Q: What does LDA give for Cu2Al2Se2TeS [P1] (remark: doubtful: it includes the strain energy of another functional's geometry)?
A: The mixing energy relative to CuAlSeTe and CuAlSeS in the Cc structure is 17.51 meV atom⁻¹.